Calculated properties

When monoclinic Sc₂Mn₃Ir (space group C2/m) is calculated with r2SCAN, by a search for non-collinear orders, the net moment μ_net with unconstrained spin directions is 2.34 μB per formula unit.
We ran r2SCAN+U, by a search for non-collinear orders on monoclinic MgFeGe₂O₆ (space group C2/c) and found that its net moment μ_net with unconstrained spin directions is 0.00 μB per formula unit.
We ran r2SCAN, by a search for non-collinear orders on hexagonal Zr₂Fe₃Al (space group P6₃/mmc) and found that its net moment μ_net with unconstrained spin directions is 0.00 μB per formula unit.
When Ruddlesden-Popper Sr₃Fe₂O₆ is calculated with r2SCAN+U, by a search for non-collinear orders, the net moment μ_net with unconstrained spin directions is 0.00 μB per formula unit.
We ran LDA, by a search for non-collinear orders on CuAu-I-type MnPd and found that its net moment μ_net with unconstrained spin directions is 0.00 μB per formula unit.
We ran r2SCAN+U, by a search for non-collinear orders on beta-ferrous molybdate and found that its net moment μ_net with unconstrained spin directions is 0.00 μB per formula unit.